DFT results

- Mo on Zr's site in amorphous ZrB2, mean over sites: r²SCAN (remark: not checked against measurements; a learned potential made the glass; sites were chosen for an easy hop of the host's atom) binding energy to a neighbouring Zr vacancy (positive if they attract) 0.01 eV